[RPBE] Si occupying the Al sublattice at the Σ9 (221)[1-10] symmetric tilt boundary of CsCl-structured RuAl, solute coverage 1.25 atoms/nm² (remark: not checked against measurements): most-stable-site segregation energy, bulk RuAl same-site reference, negative when bound = -0.32 eV